crystal & symmetry & system & functional & energy of substitution [eV] \\
\hline
Bi4Ge3O12 & #220 & Mg dopant on a Ge site, 1 in every 6 substituted & r2SCAN+D3(BJ)-ATM & 2.4 \\